Computed values

With r2SCAN, we obtain for a substitutional molybdenum impurity at the Σ5 (310)[001] symmetric tilt grain boundary in face-centered cubic copper (40-site bicrystal, 3.6 Å wide at its narrowest, GBs every 12 Å, one Mo atom per 0.20 nm² of GB, strained along the GB normal at 0 K with lateral lattice constants fixed, ε = 0 at the pristine bicrystal length, positive = tensile) a normal stress (at 0% strain) of -0.7 GPa, a normal stress (at 3% strain) of 4.8 GPa, a normal stress (at 6% strain) of 9.4 GPa, a normal stress (at 9% strain) of 13.3 GPa, a normal stress (at 12% strain) of 16.3 GPa and a normal stress (at 15% strain) of 18.6 GPa.

Calculations on interstitial B at the Σ9 (221)[1-10] symmetric tilt grain boundary in CsCl-type NiAl (56-site bicrystal, 4.0 Å wide at its narrowest, GBs every 14 Å, one B atom per 0.25 nm² of GB, strained along the GB normal at 0 K with lateral lattice constants fixed, ε = 0 at the pristine bicrystal length, positive = tensile) with RPBE (remark: a lower structure of the boundary may exist; a rearranged structure's, as it has already given way in part) yield a normal stress (at 18% strain) of 13.3 GPa, a normal stress (at 21% strain) of 15.0 GPa, a normal stress (at 24% strain) of 16.2 GPa, a normal stress (at 24.75% strain) of 14.9 GPa and a normal stress (at 25.5% strain) of 14.8 GPa.